Calculated properties

RhLiRb2Br6 in P-3m1; r2SCAN+rVV10; ab-plane hole mass: 4.4 m_e; effective mass of holes in the c direction: 2.5 m_e
C12H13CdNO6S2 in P21; r2SCAN + spin-orbit coupling; spin-orbit-induced spin splitting in the valence band: 0.00 meV; conduction-band spin splitting Δc: 1 meV